HSE predicts that a (111)-oriented Pt3Co surface (Pm-3m) (t_film = 11.1 Å) has a WF of 5.25 eV. r²SCAN gives the (100) surface of IrIn2O6 (Pnnm) (10.0 Å film) a WF of 6.51 eV. GGA-PBEsol predicts that the (11-20) surface of Mg4Pd3Au (R-3m) (4.5 Å film) has a WF of 3.84 eV. HSE predicts that a (010)-oriented Ag2AsSe3 surface (Imm2) (t_film = 12.0 Å) (remark: doubtful) has a WF of 5.56 eV. r²SCAN gives the (101) surface of MoGeSi (P4/nmm) (12.4 Å film) a WF of 4.91 eV. PBEsol+SOC gives a (110)-oriented Al2PdFe surface (P4/mmm) (t_film = 4.1 Å) a WF of 4.51 eV. r2SCAN+D3(BJ) predicts that a 2D slab of Mo3WTaS10 (Cm) (1 layer thick) has a WF of 5.94 eV. r²SCAN predicts that a (100)-oriented V7Ge surface (I4/mmm) (t_film = 4.2 Å) has a WF of 4.38 eV. r²SCAN predicts that a (11-20)-oriented Hf2CBi surface (P63/mmc) (t_film = 6.8 Å) has a WF of 3.97 eV. SG4 gives a (10-10)-oriented PdMgF6 surface (R-3) (t_film = 7.2 Å) a WF of 8.41 eV. GGA-PBEsol gives a (100)-oriented Nb4Ti surface (C2/m) (t_film = 13.4 Å) a WF of 3.79 eV. DFT-LDA predicts that a Nb substitutional on Hf (site 2 of 3) in a sheet of TiHf3S4Se4 (1-in-9 replacement) has a WF of 5.62 eV. HSE gives a (11-20)-oriented Ni2PdPt surface (R-3m) (t_film = 8.0 Å) a WF of 4.56 eV. r2SCAN+SOC predicts that the (110) surface of HfPdCu (P4/mmm) (4.7 Å film) has a WF of 4.19 eV. GGA-PBEsol gives a (101)-oriented Ta3B2 surface (P4/mbm) (t_film = 5.8 Å) a WF of 3.99 eV. HSE predicts that a (110)-oriented AlNi2Ta surface (Fm-3m) (t_film = 12.6 Å) has a WF of 4.48 eV. GGA-PBEsol predicts that a (10-10)-oriented GaNi2Y surface (P63/mmc) (t_film = 10.6 Å) has a WF of 3.56 eV. GGA-PBEsol gives a (010) film of Sc2PtPdGa4 (about 8 Å thick (on the ordered crystal's own axes), with Al for the outermost Ga) a WF of 4.42 eV. HSE gives the (110) surface of ScHfP2 (I41/amd) (7.4 Å film) a WF of 3.90 eV. r²SCAN predicts that a (100)-oriented AlCuPd2 surface (I4/mmm) (t_film = 6.0 Å) has a WF of 4.60 eV. mBEEF predicts that a film, in (110) orientation, of InTa3 (with a thickness of about 7 Å) has a WF of 4.78 eV. HSE predicts that a (100)-oriented AlTi4 surface (Imma) (t_film = 4.4 Å) has a WF of 4.15 eV. GGA-PBEsol predicts that a (010)-oriented Pt2Ti surface (Immm) (t_film = 11.3 Å) has a WF of 4.60 eV. GGA-PBEsol gives a (100)-oriented SnZn2Sc2 surface (P4/mbm) (t_film = 10.2 Å) a WF of 3.56 eV. r2SCAN+rVV10 predicts that the (110) surface of RhNi3Al4 (P4/mmm) (4.1 Å film) has a WF of 4.86 eV. BEEF-vdW gives a (10-11)-oriented InZn2Ba4 surface (R-3m) (t_film = 4.9 Å) a WF of 2.37 eV. HISS gives a (10-10)-oriented SnMn surface (P6/mmm) (t_film = 7.7 Å) a WF of 4.32 eV. GGA-PBEsol gives the (010) surface of La2AlSi (Pmc21) (6.1 Å film) a WF of 3.28 eV. HSEsol gives a film, in (110) orientation, of Ga2AuPt (ca. 9 Å thick, in the ordered crystal's own setting) a WF of 4.31 eV. r2SCAN+rVV10 gives a (110)-oriented MoW3N4 surface (Pmn21) (t_film = 8.1 Å) a WF of 3.95 eV. GGA-PBEsol gives a (110)-oriented In4ZnBa surface (Cmcm) (t_film = 9.0 Å) a WF of 3.29 eV. GGA-PBEsol gives a P substitutional on S (4-fold site) in a sheet of HRhS2 (1-in-16 replacement) (remark: doubtful) a WF of 5.32 eV.